DFT results

Q: What does r²SCAN with independent particles and HSE06's gap, at long wavelengths give for AgMoO2(AsO4) [P212121]?
A: The Δn(ω→0) in the IPA is 0.108 and the independent-particle refractive index in the long-wavelength limit is 2.09.

Task: estimate the r²SCAN+rVV10 with independent particles and HSE06's gap, at long wavelengths result for TeBr2Cl2 [I-42m].
Answer: Δn(ω→0) in the IPA 0.121 and independent-particle refractive index in the long-wavelength limit 2.21

Task: estimate the r²SCAN+rVV10 with independent particles and HSE06's gap, at long wavelengths result for HgBaTe2 [I4_1/amd].
Answer: Δn(ω→0) in the IPA 0.518 and independent-particle refractive index in the long-wavelength limit 2.82

Q: What does r²SCAN+rVV10 with independent particles and HSE06's gap, at long wavelengths give for cubic perovskite CsGeCl3?
A: The Δn(ω→0) in the IPA is 0.000 and the independent-particle refractive index in the long-wavelength limit is 2.36.